Computed values

With r²SCAN+rVV10, we obtain for polar orthorhombic HfO2 (space group 29) with cation-site Lu at 6.25% and compensating O vacancies on 1.56% of the O sublattice (film orientation (111), -2% biaxial strain, Hf30Lu2O63 simulation cell, one quasi-random structure) an average Z*_Born(Lu) of 3.85 e, an average Z*_Born(Hf) of 5.17 e and an average Z*_Born(O) of -2.59 e.